Q: What does r2SCAN+U give for F5OV2 in C2?
A: The magnetic moment at the O site is -0.18 Bohr magnetons.